Simulation summary

r2SCAN run on SrCuPu2N4 (space group Cmcm, No. 63) finished: states at the Fermi level per eV per atom of its element (Sr 4d) = 0.064, states at the Fermi level per eV per atom of its element (Cu 3d) = 0.18, states at the Fermi level per eV per atom of its element (Pu 6d) = 0.059, states at the Fermi level per eV per atom of its element (Pu 5f) = 1.35, states at the Fermi level per eV per atom of its element (N 2p) = 0.15
r2SCAN run on YAg2Zn2 (space group C2/m) finished: states at the Fermi level per eV per atom of its element (Y 4d) = 0.81, states at the Fermi level per eV per atom of its element (Ag 4d) = 0.040, states at the Fermi level per eV per atom of its element (Zn 3d) = 0.005